| Formula | Case | Method | Remark | Result |
|---|---|---|---|---|
| amorphous Ta2O5 with 4.7 OH/nm² | reaction O-H* + Hf(NMe2)4 → O-Hf(NMe2)3* + HNMe2 (Hf(NMe2)4 = tetrakis(dimethylamido)hafnium) at a full inhibitor layer of (dimethylamino)trimethylsilane (bound by SiMe3(NMe2) + H* → SiC3H9* + C2H7N; 3.9 per nm²), A = 1.27 nm², P = 10 Pa | transition-state theory on optB88-vdW//r²SCAN+rVV10 | not checked against measurements; from a constrained structure, not a true saddle; one patch of a glass that a learned potential made; the slab has a lower form; with estimated vibrations | log k (base 10, k in s⁻¹) for the surface reaction from the adsorbed state at 250 °C -46.2 |
| amorphous InGaZnO_x (In/Ga/Zn molar ratio 1/1/4) | H atom (neighbours Ga at 1.71 Å (which has 3 O), Zn at 1.74 Å (3 O); nearest O at 2.79 and 2.91 Å) at an O vacancy holding one H (charge +1; as H on metal; the missing O was bonded to 1 Ga and 2 Zn; nearest metals Zn at 1.9 Å, Ga at 1.9 Å, Zn at 2.3 Å, Zn at 3.5 Å and In at 3.6 Å) | LAK on r²SCAN geometries | such values missed their lab check, which had only other elements; a learned potential made the glass | ²H QCC (C_Q) 0.051 MHz; asymmetry parameter of the nuclear quadrupole interaction 0.72 |